First-principles data

Compound, Space group, Functional, Remark, Maximum zone-center phonon frequency (no LO-TO splitting) [cm-1]
tetragonal Rb2K2OBr2, I4/mmm, DFT-LDA, without LO-TO splitting, 304
rhombohedral La6RhCo, R-3, GGA-PBEsol, without LO-TO splitting, 141
rhombohedral Mg4PtSi2, R-3m, PET-MAD-S 1.6 (machine-learned potential), without LO-TO splitting, 378
trigonal SrRh2O6, P-31m, GGA-PBEsol, doubtful; without LO-TO splitting, 617